K2Ti(BO3)2 (R-3m) by r²SCAN+rVV10 => net magnetization 0.00 Bohr magnetons per atom
monoclinic FeVO(AsO4) (#15) by r²SCAN+U => maximum atomic magnetic moment μ_max 3.48 Bohr magnetons, saturation magnetic polarisation J_s 0.24 T, energy by which FM order is favored over the best competing order -3 meV per magnetic atom